crystal, system, functional, remark, result
ScNiSb(110) (F-43m)/barium selenide (100) (Fm-3m) interface, -, r2SCAN+rVV10, -, separation work 0.74 J/m^2; d_min (film–substrate) 2.47 Å; interface dipole 1.80 eV
R-3m BaSiF6(11-20) on C2/c Y2GeO5(10-1), -, r2SCAN+rVV10 with HSE06 band edges, -, valence band lineup (BaSiF6 measured from Y2GeO5) -2.75 eV; conduction band lineup (BaSiF6 measured from Y2GeO5) 1.70 eV
vanadium monoboride (001) (Cmcm)/bismuth silicon oxide (110) (I23), -, r2SCAN+rVV10 with HSE06 band edges, this method failed a lab check: a barrier's change between two metals on one substrate, p-type Schottky barrier height 2.69 eV
"Rh2Si/silicon(100) stack, with segregated Ir", -, r2SCAN with HSE06 band edges, this method failed its lab check, n-type Schottky barrier height 0.72 eV; p-type Schottky barrier height 0.40 eV
HfSSe/indium monoselenide heterobilayer, -, r2SCAN+rVV10, -, interlayer adhesion energy 12.84 meV Å⁻²; interlayer separation 3.476 Å; interface dipole 0.044 eV
AlInAs2(100) (P-4m2) [zincblende (110)]/InGa3N4(010) (Cm) [wurtzite (11-20)] junction, -, r2SCAN+rVV10 with HSE06 band edges, -, valence band lineup (AlInAs2 measured from InGa3N4) 1.04 eV; conduction band lineup (AlInAs2 measured from InGa3N4) 0.25 eV
gallium(010) on top of zinc blende-type silicon carbide (110), -, r2SCAN+rVV10 with HSE06 band edges, -, n-type Schottky barrier height 0.63 eV
yttrium borate (100) (Cmcm)/silver zinc tin sulfide (103) (I-42m) junction, -, r2SCAN+rVV10 with HSE06 band edges, -, valence band lineup (YBO3 measured from Ag2ZnSnS4) -2.34 eV; conduction band lineup (YBO3 measured from Ag2ZnSnS4) 3.45 eV
indium phosphide (110) (F-43m)/cadmium germanium arsenide (110) (I-42d) junction, -, DFT-HSE06, not checked against measurements, valence band lineup (InP measured from CdGeAs2) -0.45 eV; conduction band lineup (InP measured from CdGeAs2) 0.48 eV
P_Si substitutional impurity at the TiN(111)∥Si(111) interface, 0.65·10¹⁴ at./cm², DFT-r2SCAN, the reference site may not be converged; an idealized interface; this method failed its lab check, interfacial segregation energy (Si bulk reference) -0.89 eV
cobalt(0001) on top of thorium dioxide (111), -, r2SCAN+rVV10 with HSE06 band edges, -, n-type Schottky barrier height 2.46 eV
niobium/CdZnTe2(110) stack, -, DFT-r2SCAN, -, energy per unit interface area 0.71 J/m^2
PbZr0.25Ti0.75O3/K0.5Ag0.5NbO3 on SrTiO3(001), -, a dielectric-dependent hybrid + spin-orbit coupling, -, valence band lineup (PbZr0.25Ti0.75O3 measured from K0.5Ag0.5NbO3) 0.613 eV; calculated band gap Eg of PbZr0.25Ti0.75O3 2.437 eV; calculated band gap Eg of K0.5Ag0.5NbO3 2.588 eV
zinc selenide (110) (F-43m)/indium phosphide (110) (F-43m) interface, -, r2SCAN+rVV10, -, separation work 1.36 J/m^2; closest approach of atoms across the junction 2.33 Å; interface dipole 0.11 eV
tetraberyllium boride/c-BN(110) stack, -, r2SCAN with HSE06 band edges, this method failed its lab check, n-type Schottky barrier height 2.39 eV; p-type Schottky barrier height 3.39 eV
β-Al0.75Ga1.25O3/β-AlGaO3 on β-Ga2O3(010), -, a dielectric-dependent hybrid + spin-orbit coupling, -, conduction band lineup (β-AlGaO3 measured from β-Al0.75Ga1.25O3) 0.318 eV; calculated band gap Eg of β-Al0.75Ga1.25O3 5.781 eV; calculated band gap Eg of β-AlGaO3 6.116 eV